DFT results

We ran r2SCAN+U on SrCa3Cu2O6 (Cm) and found that its net magnetic moment μ is 0.00 μ_B/atom.

We ran r2SCAN+rVV10 on Cl5K4Tl (#71) and found that its electron band mass is 0.90 m0.